Simulation summary

Nb2ZrN3 (P-3m1, trigonal) / PBE / mass density: 7.974 g/cm³ / mean nearest-neighbour distance: 2.218 angstrom / lattice constant a: 3.037 angstrom / mean bond length between the Nb site and its 6 nearest neighbours: 2.220 angstrom